Computed values

Calculations on Al₂IrO₆ in P4₂/mnm (element: Ir) with DFT-r2SCAN yield a mean screening shift of Ir 4f7/2 of -0.10 eV.